DFT results

HSE run on SrCaSn in Pnma finished: magnetic moment = 0.0 μB/atom